First-principles data

AuGaS2 (I-42d) / r2SCAN+SOC / calculated band gap E_g: 0.23 eV